Crystal  System  Functional  Shortest bond length Cu-Cu [Å]  Longest bond length Cu-Cu [Å]  Bond length Cu-O (to the adsorbate) [Å]
bare Cu(100)  surface Cu atom (bonded to 8 Cu, and to O of the adsorbate; 0.1 Å above the adsorbate-free surface's top heavy atom) beside intact adsorbed H2O, coverage 0.99 per nm²  r2SCAN+rVV10  2.53  2.56  2.18